crystal; space group; system; theory; result
ordered MnSn₀.₅Ge₀.₅; I4mm; +2% (001) biaxial strain; DFT (r2SCAN); "lattice constant a 2.933 Å; c-axis lattice parameter 14.20 Å; density 8.185 g/cm³; nearest-neighbor distance averaged over all atoms 2.525 Å; minimum distance from Mn to its nearest neighbors 2.471 Å; distance from Mn to its farthest first-shell neighbor 2.933 Å"
In₅BP₃Sb₃; P3m1; -; M06-SX; calculated band gap 0.00 eV
FeCo₂B₄; Immm; -; DFT (PBEsol); heat of formation -0.32 eV per atom
CaAuO₂; Cmmm; -; DFT (r2SCAN); V/N 13.9 A^3/atom
TaV3Co4Si4; Pm; -; PET-OMat-S (machine-learned potential); "polycrystalline shear modulus in the Voigt-Reuss-Hill approximation 113.0 GPa; Hill Young's modulus E_H 287.5 GPa; ν_VRH 0.272; longitudinal wave velocity of the polycrystalline aggregate 6.883 km/s; polycrystalline shear wave velocity 3.854 km/s; Debye temperature Θ_D from the average sound velocity 551.8 K"
ordered Sr₀.₅Ca₀.₅Co₂As₂; I422; -; vdW-DF3-opt2; density of states within about 0.2 eV of the Fermi energy 0.457 states/eV per atom
BaAu₄Bi₄; I4/m; keeping the CaAu₄Bi₄ lattice; rMS-RPBEl; density of states within about 0.2 eV of the Fermi energy 0.343 states/eV per atom
W₃SSe₅; Cm; -; HSE03; calculated band gap 0.00 eV